crystal & method & reaction enthalpy at 298 K [eV] \\
\hline
WCl₅ + Zn(C₂H₅)₂ reaction WCl₅(g) + 5 Zn(C₂H₅)₂(g) → W(s) + 5 Zn(C₂H₅)Cl(g) + 5 C₂H₄(g) + 5/2 H₂(g) & CCSD(T) with measured sublimation enthalpies & -1.33 \\